With PET-OMat-S+D3(BJ) (machine-learned potential), we obtain for AlPS3Se in P1, #1 a B0 of 27 GPa.
With rVV10, we obtain for S4SnTi in P3m1, #156 a min. optical phonon freq. at Γ (imag. as negative) of -45.74 1/cm.
With EAM (force field), we obtain for CoNi2Pt2 in I4mm, #107 an elastic modulus C44 of 90.65 GPa, an isotropic Poisson ratio (VRH) of 0.371, a longitudinal acoustic velocity (polycrystalline average) of 4.235 km/s, a polycrystalline transverse sound velocity of 1.915 km/s and a Debye temperature from elastic wave velocities of 278.9 K.
Calculations on stannite Cu2GeHgS4 in I-42m, #121 ((110) plane strained biaxially by +1%) with PBE0 yield a theoretical Eg^dir of 1.752 eV. In experiments on unstrained Cu2GeHgS4 (high-temperature orthorhombic, Pmn21), the band gap is 1.6 eV.
Calculations on BeSiBiSb in Cc with PBEsol yield a volume of 25.4 Å³/atom.
With r²SCAN, we obtain for CuNiV in P-6m2, #187 (keeping the VPtNi lattice) a density of electronic states g(E) within roughly 0.2 eV on either side of the Fermi level of 0.842 states/eV per atom, a ⟨vF⟩ of 3.011 10⁵ m/s and a spin polarization near the Fermi level of 18.20 %.
Calculations on Cd3Hg2S4Se in R3m, #160 with r²SCAN (remark: doubtful: the gap is so narrow that the bands may be inverted) yield a directional harmonic mean hole mass ⟨1/mh*⟩⁻¹ of 0.155 m_0.
With LDA, we obtain for Ga3TiV2 in Cmmm, #65 (under uniaxial strain of +2.4% in the [010] direction) a volume of 13.7 Å³/atom.
With rev-vdW-DF2, we obtain for RuRhZnSn in F-43m an E_f of -0.29 eV per atom.
Calculations on HfZrSe2Te2 in P-3m1 with r²SCAN+D3(BJ) yield an E_f of -1.29 eV per atom.
With r²SCAN, we obtain for IrRu3 in P-6m2, #187 a density of electronic states g(E) within roughly 0.2 eV on either side of the Fermi level of 0.738 states/eV per atom, a ⟨vF⟩ of 6.256 10⁵ m/s, a Drude plasma energy ħω_p averaged over directions of 8.049 eV, a basal-plane Drude plasma energy ħω_p of 8.418 eV, an unscreened plasma frequency along c of 7.253 eV and a directionally averaged resistivity–mean free path product of 5.312 10⁻¹⁶ Ω m².
With rMS-RPBEl, we obtain for Ag2GaAlSe4 in I-42m an E_f of -0.44 eV per atom.